{"compound": "paratellurite (TeO2)", "method": "HSE06", "heat of formation [eV atom⁻¹]": -0.93, "expt.": "formation enthalpy = -323.42 kJ/mol (298 K)"}
{"compound": "ZrMg4N4", "space_group": "P-1, no. 2", "method": "HSE06", "heat of formation [eV atom⁻¹]": -0.98}